Computed values

| compound | symmetry | method | result |
|---|---|---|---|
| cubic CoGeMnNi | #216 | r2SCAN | states at the Fermi level per eV per atom of its element (Mn 3d) 0.18; states at the Fermi level per eV per atom of its element (Co 3d) 0.15; states at the Fermi level per eV per atom of its element (Ni 3d) 0.27; states at the Fermi level per eV per atom of its element (Ge 4s) 0.044; states at the Fermi level per eV per atom of its element (Ge 4p) 0.21 |
| rhombohedral BaGaPt₂ | #166 | r2SCAN | states at the Fermi level per eV per atom of its element (Ba 5d) 0.38; states at the Fermi level per eV per atom of its element (Pt 5d) 0.25; states at the Fermi level per eV per atom of its element (Ga 4s) 0.073; states at the Fermi level per eV per atom of its element (Ga 4p) 0.43 |
| tetragonal Al₄RuSc₅ | #123 | r2SCAN | states at the Fermi level per eV per atom of its element (Sc 3d) 0.51; states at the Fermi level per eV per atom of its element (Ru 4d) 0.15; states at the Fermi level per eV per atom of its element (Al 3p) 0.17 |
| tetragonal Ge₂SrZn₂ | #139 | r2SCAN | states at the Fermi level per eV per atom of its element (Sr 4d) 0.14; states at the Fermi level per eV per atom of its element (Zn 3d) 0.008; states at the Fermi level per eV per atom of its element (Ge 4s) 0.029; states at the Fermi level per eV per atom of its element (Ge 4p) 0.18 |